{"formula": "SrMg2AuGa", "sg": "#107", "case": "substitutional Ca on the Mg site, 1-in-10 replacement", "xc": "HSE06", "substitutional energy [eV]": 0.2}
{"formula": "YCuAl2", "sg": "#12", "case": "substitutional La on the Y site (20-fold site), 1-in-9 replacement", "xc": "r2SCAN+SOC", "remark": "doubtful: it includes the strain energy of another functional's geometry", "substitutional energy [eV]": 0.0}
{"formula": "CaCu8Zn4", "sg": "C2/m", "case": "In substituting for Zn, 1 in 8", "xc": "HSE06", "substitutional energy [eV]": 0.3}
{"formula": "WAl5", "sg": "P6322", "case": "Re substituting for W, 1 in 6", "xc": "LAK", "remark": "doubtful: it includes the strain energy of another functional's geometry", "substitutional energy [eV]": -0.5}
{"formula": "In4TeSe2S", "sg": "#6", "case": "substitutional Ge on the In site (site 4 of 8), 1-in-16 replacement", "xc": "HSE06+D3(BJ)", "substitutional energy [eV]": 1.8}
{"formula": "NaHS", "sg": "#160", "case": "substitutional Te on the S site, 1-in-12 replacement", "xc": "revTPSS", "remark": "doubtful: it includes the strain energy of another functional's geometry", "substitutional energy [eV]": 1.1}
{"formula": "Cs2ScCl5", "sg": "#123", "case": "substitutional S on the Cl site (6-fold site), 1-in-20 replacement", "xc": "AM05", "remark": "doubtful: it includes the strain energy of another functional's geometry", "substitutional energy [eV]": 2.9}
{"formula": "palmierite-type Sr3V2O8", "case": "substitutional Bi on the vanadium site, 1-in-4 replacement", "xc": "HSE06", "substitutional energy [eV]": 8.6}